Computed values

loss of one H atom from adsorbed CH3CHCH2 to the Mo(111) surface, leaving CH3CHCH* and H* by rev-vdW-DF2 (remark: this method missed its lab check) → barrier height from the adsorbed reactant to the transition state 0.66 eV, transition-state energy referenced to the vapour-phase reactant -0.86 eV
loss of one O atom from adsorbed WOF to the W(110) surface, leaving WF* and O* by optB88-vdW//rev-vdW-DF2 (remark: the same calculation in rev-vdW-DF2 missed its lab check) → barrier height from the adsorbed reactant to the transition state 0.88 eV
surface reaction Al(N(CH3)2)(C2H5)(ads) → Al(C2H5)(ads) + N(CH3)2(ads) on Al-terminated γ-TiAl(110) by rev-vdW-DF2 (remark: this method missed its lab check) → barrier height from the adsorbed reactant to the transition state 0.72 eV
NiSi(010) surface step SiH2I2(ad) → SiHI2(ad) + H(ad) (Ni/Si-terminated, cell edges b < a < c) by RPBE//rev-vdW-DF2 → barrier height from the adsorbed reactant to the transition state 0.08 eV, transition-state energy referenced to the vapour-phase reactant -0.14 eV
decomposition of surface-bound SiF3CH3 to surface-bound CH3 and SiF3 on silicon-terminated tetragonal MoSi2(112) by RPBE//rev-vdW-DF2 (remark: the reactant is unbound in this method, so this means little) → barrier height from the adsorbed reactant to the transition state 1.82 eV
HI* → H* + I* on Al-terminated Al3Ti(110) by RPBE//rev-vdW-DF2 (remark: the saddle has no imaginary mode on a rigid slab) → barrier height from the adsorbed reactant to the transition state 0.03 eV, transition-state energy referenced to the vapour-phase reactant 0.05 eV
surface reaction SiI3OC(CH3)(CHC(CH3)(O))(ads) → acac(ads) + SiI3(ads) on CoSi2(111) with Si termination, acac: acetylacetonate by rev-vdW-DF2 (remark: this method missed its lab check; a lower, chelated state may have been missed; only an estimate, as no saddle converged) → barrier height from the adsorbed reactant to the transition state 0.59 eV
the reaction SiHCH3* → CH3* + SiH* on Si-terminated Mo3Si(110) by RPBE//rev-vdW-DF2 → barrier height from the adsorbed reactant to the transition state 1.26 eV
reaction CHNH* → CH* + NH* on Si/Ti-terminated C54-TiSi2(131) (axes a < b < c) by RPBE//rev-vdW-DF2 → barrier height from the adsorbed reactant to the transition state 1.28 eV
the reaction COOH* → COH* + O* on Ru(10-11) by r²SCAN+rVV10//rev-vdW-DF2 (remark: the same calculation in rev-vdW-DF2 missed its lab check) → barrier height from the adsorbed reactant to the transition state 0.75 eV
the reaction cyclo[CCHCHCHCH]* → CHCHCHCCH* on Al-terminated RuAl(100) by RPBE//rev-vdW-DF2 → barrier height from the adsorbed reactant to the transition state 1.92 eV
the reaction TaCp(CO)3* → Ta(CO)3* + (Cp)* on Al-terminated Al3Ta(110) by optB88-vdW//rev-vdW-DF2 (remark: the same calculation in rev-vdW-DF2 missed its lab check; the path may rise further; only an estimate, as no saddle converged) → barrier height from the adsorbed reactant to the transition state 1.58 eV